First-principles data

Compound	Space group	System	Theory	V/N [Å³/atom]
Mo3Ag2Si5	P4/nmm	-	r²SCAN	14.4
Mn4H3	P-42m	-	r²SCAN	9.7
ZnB4Sb3	P1	-	r2SCAN+rVV10	17.9
Ni5B3	C2/m	-	r²SCAN	8.5
Ti3Al2O	P4132	-	r²SCAN	13.6
Li6TiSi	P4/mmm	-	r²SCAN	21.1
PtSnO4(CO2)	P21	-	r2SCAN+rVV10	12.3
Ta4Si	P-1	-	r²SCAN	17.3
CoZn2In	Cmcm	-	r²SCAN	16.0
Y2Si5	P1	-	r²SCAN	19.8
Mn5PdPt4	C2/m	-	r²SCAN	14.7
KBaMnFeVO5(PO4)	C2/m	-	r2SCAN+U	15.1
CuSnO3	Ibca	-	r2SCAN+U	11.6
CuAlW2N4	Pnnm	-	r²SCAN	9.4
CuFeO(OH)2F	P1	-	r2SCAN+U+rVV10	8.5
Tl2W2O7	P-1	-	r²SCAN	16.8
Cu5RuO4	P-1	-	r²SCAN	11.6
Sc3CrC4	P63/mmc	-	r²SCAN	11.7
Y4AgGa3	P-1	-	r²SCAN	24.2
ZnWSiN4	R3m	-	r²SCAN	11.5
KTl3Co8S8	P4/mmm	-	r²SCAN	18.7
KPbP	R3m	without spin polarization	r2SCAN+rVV10	30.7
CaCuSnS2	P21/m	-	r²SCAN	21.2
LaPdBi2	P21/m	-	r2SCAN+rVV10	27.1